{"formula": "a-SiO₂ with an OH site density of 4.1 sites/nm²", "case": "tricarbonyl(cycloheptatriene)molybdenum adsorbed on a full inhibitor layer of acetic acid (bound by AcOH + OH* → C2H3O2* + H2O; 3.4 per nm²), simulation cell cross-section 1.45 nm²", "xc": "transition-state theory on optB88-vdW//r2SCAN+rVV10", "remark": "not checked against measurements; one patch of a glass that a learned potential made; the slab has a lower form; with estimated vibrations", "Arrhenius activation energy of molecular desorption at 250 °C [eV]": 0.84, "log10 of the rate coefficient for molecular desorption in s⁻¹ at 150 °C": 7.9, "log10 of the rate coefficient for molecular desorption in s⁻¹ at 250 °C": 9.8, "log10 of the rate coefficient for molecular desorption in s⁻¹ at 350 °C": 11.1}